Calculated properties

monoclinic SrTaF7 (P21/m); r²SCAN+rVV10 (remark: doubtful: it includes the strain energy of another functional's geometry); E_f: -3.86 eV/atom
trigonal Zn2Mg2SSe3 (P3m1); LDA (remark: doubtful: it includes the strain energy of another functional's geometry); E_f: -0.97 eV/atom
hexagonal RbBaAs (P-62m); LDA (remark: doubtful: it includes the strain energy of another functional's geometry); E_f: -0.69 eV/atom
orthorhombic LiO2Cl (Cmcm); HSE06 (remark: doubtful: it relaxed to a cell whose proportions differ from the given one's by over 8%); E_f: -0.71 eV/atom
Ti6PdPt (Pm-3); revTPSS; E_f: -0.49 eV/atom
hexagonal CuAg6Sb2 (P-62m); r2SCAN; E_f: 0.16 eV/atom
trigonal Sc4TiMnCu6 (P-3m1); r2SCAN; E_f: -0.16 eV/atom
hexagonal AuCu5 (P-62m); PBEsol; E_f: 0.00 eV/atom
luzonite Cu3AsS4; HSE06 (remark: doubtful: it includes the strain energy of another functional's geometry); E_f: -0.28 eV/atom [experiment: Cu3AsS4 (phase not stated): formation enthalpy -172.2 kJ/mol (298 K, EMF)]
hexagonal Ba6AlSbP (P-6); r2SCAN; E_f: -0.72 eV/atom
tetragonal HfZrIn6 (P4/mmm); vdW-DF-cx (remark: doubtful: it includes the strain energy of another functional's geometry); E_f: -0.19 eV/atom
orthorhombic Sn2BiSbSe5 (Cmc21); SCAN (remark: doubtful: it includes the strain energy of another functional's geometry); E_f: -0.24 eV/atom
Sr2PtAuIn12 (I4/mmm); r2SCAN; E_f: -0.42 eV/atom
H2HgF4 (C2/m); PBEsol+D3 (remark: doubtful: it includes the strain energy of another functional's geometry); E_f: -1.56 eV/atom
rhombohedral In4B3P6Sb (R3m); r2SCAN; E_f: 0.06 eV/atom
Mg2Sc2Pd3Pt9 (Cm), Cm order with 33% unlike pairs; PET-OMAD-S (machine-learned potential); E_f: -0.78 eV/atom
MoTiS2Te2 (P-6m2); rev-vdW-DF2; E_f: -0.78 eV/atom
cubic SbIr7 (Fm-3m); SevenNet-0 (machine-learned potential); E_f: 0.12 eV/atom
Sr2SnF8 (C2/m); PBEsol; E_f: -3.31 eV/atom
trigonal CoNi3Fe2 (P3m1); N12 (remark: doubtful: it includes the strain energy of another functional's geometry); E_f: 0.04 eV/atom
trigonal Na3RbK2Bi2 (P3m1); PBEsol; E_f: -0.33 eV/atom
MgGaAlSe2STe (P1); PBEsol; E_f: -0.80 eV/atom
tetragonal La3Cr2N6 (I4/mmm), spins ferromagnetic; r2SCAN; E_f: -1.23 eV/atom
monoclinic Al5N3As2 (Cm); r2SCAN; E_f: -0.94 eV/atom